Simulation summary

At the RPBE-D3//r2SCAN+rVV10 level, B(OMe)3 adsorbed on α-cristobalite SiO2(101) with 4.9 single silanols per nm² (associative (non-dissociative) adsorption at 0.61 nm⁻²) (remark: the same calculation in r2SCAN+rVV10 missed its lab check) shows an adsorption energy (negative if bound) of -0.74 eV.